Computed values

DFT-r2SCAN gives Na migration by the interstitial mechanism in TaC (Fm-3m) a Bader charge of Na (in the lowest state) of 0.68 e, a magnetic moment of Na (in the lowest state) of 0 μB, a relaxation volume (in the lowest state) of 17.9 Å³, a shortest Na-C distance (in the lowest state) of 2.06 Å and a shortest Na-Ta distance (in the lowest state) of 2.30 Å.
DFT-r2SCAN gives Na interstitial in a-Ru72B28 (inserted into the largest voids, then relaxed, average over sites) (remark: a learned potential made the glass) a Bader charge of Na (at rest) of 0.76 e, a Bader volume of Na (at rest) of 6.6 Å³, a magnetic moment of Na (at rest) of 0 μB and a distance from Na to its nearest atom (at rest) of 2.47 Å.
r²SCAN+rVV10 gives Na adatom on freestanding pristine 1H-WSe2 monolayer, biaxially stretched by 6% (at its adsorption site) a Bader charge of Na of 0.90 e and a shortest Na-Se distance of 2.88 Å.
DFT-r2SCAN predicts that the sodium interstitial (Na_i) in WN (Pm-3m, #221) has a Bader charge of Na of 0.80 e, a magnetic moment of Na of 0 μB, a relaxation volume of 5.5 Å³ and a shortest Na-N distance of 2.12 Å.